Calculated properties

[r2SCAN+U] LiNiVF7 (P-1): magnetic moment = 0.00 μB per atom
[r²SCAN] CuKO (Cmcm, #63): magnetic moment = 0.00 μB per atom
[GGA-PBE] Sr4As2O (I4/mmm, #139): magnetic moment = 0.00 μB per atom
[r2SCAN+rVV10] Mo3KTe3 (P63/m, #176): magnetic moment = 0.00 μB per atom
[HSEsol] BaPo (F-43m): magnetic moment = 0.00 μB per atom
[r²SCAN] NaSe (P-62m, #189): magnetic moment = 0.00 μB per atom
[r2SCAN+U+rVV10] Bi3Mn4O15N (P312, #149): magnetic moment = 0.00 μB per atom
[r²SCAN] Li3PS4 (P63mc, #186): magnetic moment = 0.00 μB per atom